Calculations on orthorhombic Ti3TaFe2NiIrAs4 [Pmm2] with r2SCAN with the gap of HSE06, with independent particles yield a film k at 365 nm of 2.75 and a n_film(365 nm) of 3.99.
With r2SCAN with the gap of HSE06, with independent particles, we obtain for tetragonal Zr4Ni4GaGe2As [I-42m] a film k at 365 nm of 2.92 and a n_film(365 nm) of 4.06.
Calculations on rhombohedral Rh2Si3Se3 [R-3] with r2SCAN+rVV10 with the gap of HSE06, with independent particles yield a film k at 365 nm of 2.18 and a n_film(365 nm) of 4.49.
Calculations on trigonal Ta2NbMoCN3 [P3m1] with r2SCAN, with independent particles yield a film k at 365 nm of 2.07 and a n_film(365 nm) of 3.97.
With r2SCAN with the gap of HSE06, with independent particles, we obtain for trigonal LaY2Pt3Sb3 [P3m1] a film k at 365 nm of 2.12 and a n_film(365 nm) of 2.56.
With r2SCAN with the gap of HSE06, with independent particles, we obtain for LaInSn3Se5 [R3m] a film k at 365 nm of 2.97 and a n_film(365 nm) of 3.19.
Calculations on triclinic Ag2CuO4 [P-1] with r2SCAN+U, with independent particles yield a film k at 365 nm of 2.14 and a n_film(365 nm) of 1.67.
Calculations on tetragonal Ir2B [P4_2/mnm] with r2SCAN, with independent particles yield a film k at 365 nm of 2.54 and a n_film(365 nm) of 2.33.
With r2SCAN, with independent particles, we obtain for rhombohedral TiWC2 [R-3m] a film k at 365 nm of 3.22 and a n_film(365 nm) of 3.51.
Calculations on hexagonal Y3GaN2 [P6_3/mmc] with r2SCAN, with independent particles yield a film k at 365 nm of 1.27 and a n_film(365 nm) of 1.99.
Calculations on RhSeBr [R3m] with r2SCAN with the gap of HSE06, with independent particles yield a film k at 365 nm of 2.03 and a n_film(365 nm) of 3.42.
Calculations on orthorhombic Li3Mg2CdBi3 [Imm2] with r2SCAN+rVV10 with the gap of HSE06, with independent particles yield a film k at 365 nm of 2.15 and a n_film(365 nm) of 4.10.
With r2SCAN+U with the gap of HSE06, with independent particles, we obtain for orthorhombic CuPd3O4 [Pnnm] a film k at 365 nm of 1.27 and a n_film(365 nm) of 3.28.